Calculated properties

r²SCAN+rVV10 gives Bi2Te3-type In2Te3 (space group R-3m) a net magnetization of 0.00 μB/atom. r²SCAN gives MgMn6Sn4As2 (space group P6/mmm) a net magnetization of 0.00 μB/atom. r²SCAN+rVV10 predicts that K2GaF5 (space group I4mm) has a net magnetization of 0.00 μB/atom. PBE predicts that NaLiSi (space group P4/nmm) has a net magnetization of 0.00 μB/atom. r²SCAN+rVV10 gives NaSbSe2 (space group C2/c) a net magnetization of 0.00 μB/atom. r²SCAN gives Ag3BO3 (space group R32) a net magnetization of 0.00 μB/atom. r²SCAN gives cubic Cs3Sb (space group Fm-3m) a net magnetization of 0.00 μB/atom. r²SCAN predicts that MnIrP (space group F-43m) has a net magnetization of 1.00 μB/atom. r²SCAN predicts that TmPtGe2 (space group Immm) (remark: 4f moments left out) has a net magnetization of 0.00 μB/atom. HSE06 gives LaTeF (space group P63/mmc) a net magnetization of 0.00 μB/atom. r²SCAN predicts that DyAsS (space group Pnma) (remark: 4f moments left out) has a net magnetization of 0.00 μB/atom. r²SCAN gives GdUPt2 (space group Amm2) a net magnetization of 0.00 μB/atom. r²SCAN+rVV10 gives Li6Co3I14 (space group P-1) a net magnetization of 0.13 μB/atom. r²SCAN+rVV10 predicts that Dy2GeI2 (space group P-3m1) (remark: 4f moments left out) has a net magnetization of 0.00 μB/atom. r²SCAN gives WRh6Pt2Zn (space group P2/m) a net magnetization of 0.00 μB/atom. r²SCAN gives Cs2CaTa2O7 (space group Fmm2) a net magnetization of 0.00 μB/atom. r²SCAN+D4 predicts that Ga2Te3 (space group Cc) has a net magnetization of 0.00 μB/atom. r²SCAN gives KNb3Se6 (space group P6322) a net magnetization of 0.00 μB/atom. HSE06 gives Na6BiAs (space group P-6m2) a net magnetization of 0.00 μB/atom. HSE06 gives CuF3 (space group R-3c) a net magnetization of 0.00 μB/atom. r²SCAN predicts that BaCaAl (space group P63/mmc) has a net magnetization of 0.00 μB/atom. r²SCAN gives LiEu2N (space group P-3m1) a net magnetization of 0.00 μB/atom. r²SCAN gives Tl2CrTiCl6 (space group C2/m) a net magnetization of 0.60 μB/atom. r²SCAN predicts that high-pressure UO3 has a net magnetization of 0.00 μB/atom.